DFT results

wurtzite gallium(III) nitride (space group P63mc, no. 186), Fe at an interstitial site, charge +2, spin 2, about Cs symmetry, nucleus: Ga with 4 N at 1.84 to 2.20 Å and 1 Fe at 2.31 Å, 2.31 Å from the atom with the most spin / r²SCAN on HSE06 geometries / ⁶⁹Ga quadrupole coupling constant: -56.8 MHz / Voronoi spin population of the atom: -0.008 electrons